Hf3CN2 (C2/m), C2/m order with 44% unlike pairs by r²SCAN → volume 11.8 Å³/atom
rhombohedral Ga$_{4}$Ge (R$\bar{3}$m, No. 166) by LDA → volume 22.2 Å³/atom
rhombohedral NaVSe$_{2}$ (R$\bar{3}$m, No. 166) by PBEsol → volume 20.2 Å³/atom
rhombohedral LiY$_{3}$Pd$_{2}$Ag$_{2}$ (R$\bar{3}$m, No. 166) by SevenNet-0 (machine-learned potential) → volume 23.2 Å³/atom